Computed values

Within PBEsol, MnFe3CoNi (space group Amm2) is found to have a mean atomic volume of 11 Å^3/atom.